{"formula": "ZnO (P63mc) with Ti on 2.08% of the Zn sites (8.8×10²⁰ cm⁻³)", "case": "periodic array of neutral dopants, at the undoped r2SCAN lattice, site symmetry 3m", "xc": "r2SCAN", "remark": "not checked against measurements", "mean bond distance between the titanium atom and its first neighbours [Å]": 1.844, "length of the shortest bond to titanium [Å]": 1.843, "d_max(Ti–NN) [Å]": 1.844, "Ti off-center displacement [Å]": 0.00, "mean undoped-host bond length at the substitution site [Å]": 1.973}
{"formula": "Ti-substituted SnO₂ (P42/mnm, 3.12% of the Sn sublattice, dopant concentration 8.6×10²⁰ cm⁻³)", "case": "periodic array of neutral dopants, at the undoped r2SCAN lattice, site symmetry mmm", "xc": "r2SCAN", "remark": "not checked against measurements", "mean bond distance between the titanium atom and its first neighbours [Å]": 1.990, "length of the shortest bond to titanium [Å]": 1.984, "d_max(Ti–NN) [Å]": 2.002, "Ti off-center displacement [Å]": 0.00, "mean undoped-host bond length at the substitution site [Å]": 2.064}